Calculated properties

crystal  symmetry  method  result
RuSn2Y  Cmcm  DFT (r2SCAN)  density ρ 8.19 g/cc; formation energy with respect to competing phases -21 meV atom⁻¹; cohesion energy 4.77 eV per atom; DOS at the Fermi level 0.38 per eV per atom
Ba12O28Ru3W  P-1  DFT (r2SCAN)  density ρ 6.00 g/cc; formation energy with respect to competing phases 125 meV atom⁻¹; cohesion energy 5.14 eV per atom
GeLiSbTe3  P3m1  r2SCAN+rVV10  density ρ 5.82 g/cc; formation energy with respect to competing phases 34 meV atom⁻¹; cohesion energy 2.99 eV per atom
KPtSn2  Cmcm  DFT (r2SCAN)  density ρ 7.26 g/cc; formation energy with respect to competing phases 9 meV atom⁻¹; cohesion energy 3.74 eV per atom; DOS at the Fermi level 0.39 per eV per atom
Co8VY3  R3m  DFT (r2SCAN)  density ρ 7.30 g/cc; formation energy with respect to competing phases 85 meV atom⁻¹; cohesion energy 4.63 eV per atom; DOS at the Fermi level 0.91 per eV per atom
Fe2CrAl  Fm-3m  DFT (r2SCAN)  density ρ 6.57 g/cc; formation energy with respect to competing phases 178 meV atom⁻¹; cohesion energy 4.10 eV per atom; DOS at the Fermi level 0.60 per eV per atom
GaN2Ti3  P6_3/mmc  DFT-PBEsol  density ρ 5.78 g/cc; formation energy with respect to competing phases 20 meV atom⁻¹; DOS at the Fermi level 0.54 per eV per atom
In31MoSe32Te16  Cm  r2SCAN+rVV10  density ρ 5.08 g/cc; formation energy with respect to competing phases 42 meV atom⁻¹; cohesion energy 3.23 eV per atom
As2Ba2O8Sn  R-3m  DFT (r2SCAN)  density ρ 5.61 g/cc; formation energy with respect to competing phases 139 meV atom⁻¹; cohesion energy 4.84 eV per atom
YCoO3  Pnma  DFT (r2SCAN)  density ρ 6.37 g/cc
BePd2  I4/mmm  DFT (r2SCAN)  density ρ 9.92 g/cc; formation energy with respect to competing phases -16 meV atom⁻¹; cohesion energy 4.50 eV per atom; DOS at the Fermi level 0.30 per eV per atom
Sr2As  I4/mmm  r2SCAN+rVV10  density ρ 4.29 g/cc; formation energy with respect to competing phases 87 meV atom⁻¹; cohesion energy 3.38 eV per atom; DOS at the Fermi level 0.25 per eV per atom